Computed values

Within PBEsol, Li4Ti4Pt4Al3Ga (space group I4mm) (remark: doubtful: the cell and its end members may not have kept one structure) is found to have a mixing enthalpy with respect to P4/nmm LiTiPtGa and P4/nmm LiTiPtAl of 1.148 meV per atom.